Calculated properties

formula; case; functional; remark; stable charge with the Fermi level at the VBM of Si [e]; stable charge with the Fermi level at the CBM of Si [e]
Si dangling bond (backed by three O) with added S near the interface of SiO2 on Si(001); depth in a-SiO2 = 3.1 Å, relative to interface 1; HISS; "one site in one model; shallow levels aren't counted; a lower structure may be missing"; 0.00; -1